bare Mo(110), band of the bend of SiH bonded to four Mo (the lower in wavenumber of 2 such; one mode per cell) at the reacting site before the step SiH2* → SiH* + H* (earlier: SiH4 dissociates at its bond to H, then the fragment gives H to the face), 1.1 nm² cell by r2SCAN+rVV10 (remark: such values missed their lab check in r2SCAN+rVV10) => wave number (harmonic) 464 cm^-1, harmonic wavenumber ν̃ of the deuterated analogue (D instead of H) 337 cm^-1
a Ge dangling bond (backed by three Ge) near the interface of HfO2 on Ge(001), 0.7 Å into the Ge from interface 2, the lower (001) face of Ge against HfO2, total charge 0, reaction: Ge-H + H′2 → Ge-H′ + HH′ by HISS (remark: one path at one site in one model; an end point may not be fully relaxed; the path dips below its start; not checked against measurements) => energy of the reaction's starting structure, taking the isolated uncharged passivated site plus H2 in vacuum as zero 0.07 eV
β-Ga2O3 in C2/m, Ga-site Fe complexed with the Li interstitial, in its lowest form at each charge by hybrid DFT (HSE06) (remark: the pair may not be bound; not checked against measurements) => charge-state transition level (+2/+1) referenced to the VBM 0.32 eV, ∂(ε(+2/+1) − E_VBM)/∂P 14 meV/GPa, pressure coefficient of the energy separation from the (+2/+1) level up to the CBM 32 meV/GPa
wurtzite AlN in P63mc, Al-site Mg complexed with Al-site Si, charge +1, spin 1/2, about C1 symmetry, nucleus: Al with 4 N at 1.86 to 1.91 Å, 1.91 Å from the atom with the most spin by r2SCAN on HSE06 geometries => quadrupole coupling constant CQ(²⁷Al) 4.94 MHz, atomic spin population (Voronoi partitioning) -0.004 electrons
a-In–Ga–Zn–O with cation ratio In:Ga:Zn = 1:4:1, Ga atom (bonded to 4 O; 3.74 Å from the defect) at an O vacancy holding one H (charge -1; as H on metal; the missing O was bonded to 1 In and 3 Ga; nearest metals Ga at 1.8 Å, Ga at 2.0 Å, In at 2.5 Å, Ga at 2.5 Å and Ga at 3.1 Å) by DFT (r2SCAN) (remark: such values missed their lab check; a learned potential made the glass; metals trap two of the electrons, and in HSE06 such forms are almost never as stable as charge +1) => ⁷¹Ga C_Q 23.3 MHz, asymmetry ηQ of the quadrupole coupling tensor 0.54
wurtzite GaN in P63mc, Ga-site Ge complexed with interstitial N, net spin 2 μB at charge +2 and 1 μB at charge +1 by HISS (remark: the pair isn't bound at some charges; such values missed their lab check) => vertical photoluminescence energy for electron capture at charge +2 1.62 eV, vertical optical transition energy for electron ionization at q = +1 3.45 eV, vertical PL energy, valence band hole captured by the defect at q = +1 0.60 eV, vertical excitation energy from the VBM to the defect level, initial charge state +2 2.44 eV
protolytic elimination of CH4 from Ta(CH3)2Cl2I + HI to form Ta(CH3)Cl2I2 in the gas phase by PW6B95-D3(BJ)//ωB97X-D3(BJ) (remark: the same calculation in ωB97M-V missed its lab check on transition metals' reaction enthalpies) => molar reaction enthalpy ΔrH at T = 298 K -135.2 kJ mol⁻¹
a shorted capacitor of wurtzite Al0.67Sc0.33N (0001) between Ru(0001) electrodes, 8 cation planes thick, ordered alloy with zigzag chains of the rarer cation, hcp Ru strained to fit the film, abrupt single-domain model, with 2/3 N added for each outermost cation at its top interface, polarized toward the top interface, planes counted from the interface that the polarization points away from by r2SCAN+rVV10 (remark: not checked against measurements) => average atoms-in-molecules (AIM) charge per cation in cation layer 7 2.23 e, average atoms-in-molecules (AIM) charge per cation in cation layer 8 2.22 e